Computed values

At the PBE+D3(BJ) level, In2SeS (R3m) (remark: without LO-TO splitting) shows an ω_max(Γ) of 264 cm⁻¹.
According to PBEsol, the (100) surface of GaNbO4 (I-4m2) (5.7 Å film) has a surface energy per unit area of 0.81 J/m^2.
At the PBE+U level, the (110) face of dreyerite (BiVO₄) (5.2 Å slab) shows a CBM depth below vacuum of 4.33 eV.
According to PET-OMat-S (machine-learned potential), Mg_Mo in body-centered cubic Mo (1 out of 32) has a ΔE_sub of 0.91 eV.
According to vdW-DF-C09, CsRbBa₂I₆ (No. 31) has a direction-averaged hole mass mh (harmonic mean) of 1.003 m_e.
According to PBE, a (11-20)-oriented Ni₂SeS surface (No. 187) (7.1 Å slab) has an average nearest-neighbour interatomic distance of 2.254 Å, a film thickness (nucleus to nucleus) of 7.524 Å and a shortest interatomic distance of 2.208 Å.
At the rev-vdW-DF2 level, a neutral Sn vacancy (next to 1 Ge and 3 Sn) in Sn2GeSi (P3m1) (32-atom cell) shows a DOS near EF (about ±0.4 eV) of 0.286 states/eV per atom.
At the LDA level, the (100) surface of CaPd2Si2 (I4/mmm) (8.3 Å film) (remark: doubtful) shows a DOS near EF (about ±0.2 eV) of 0.600 states/eV per atom.
According to r2SCAN, a (11-20)-oriented BeZn₂S₃ surface (No. 156) (7.3 Å slab) has an IP of 6.47 eV.
According to r2SCAN, the (10-10) surface of LaYO3 (R32) (5.2 Å film) has an IP of 4.20 eV.
At the PBE level, Cd2HgZn2Se4S (Cm) shows a mean nearest-neighbour (NN) distance of sulfur for a coordination number of 4 of 2.462 Å and a mean nearest-neighbour (NN) distance of selenium for a coordination number of 4 of 2.621 Å.
According to PBE+D3(BJ), 4H-SnS₂ (No. 186) has a cell volume per atom of 22.6 Å³/atom.
At the PBE level, a (010)-oriented slab of HfZrSi₂ (slab thickness of about 11 Å, indexed in the ordered cell, Zr atoms nearest the surface replaced with Ta) shows an average nearest-neighbour interatomic distance of 2.558 Å, a distance between the outermost atomic planes of 9.484 Å and a distance from a substituted site to the nearest host atom in the film of 2.515 Å.
At the LDA level, a (100)-oriented CoNiSi₄ surface (No. 59) (5.7 Å slab) shows a DOS near EF (about ±0.2 eV) of 0.491 states/eV per atom.
According to PBEsol, a freestanding sheet of CrOBr has a magnetic moment of 1.00 μB/atom.
At the PBEsol level, Cd_Ga (site 3 of 3) in Ga₃AlN₃P (No. 156) (1 out of 12) shows a DOS near EF (about ±0.4 eV) of 0.067 states/eV per atom.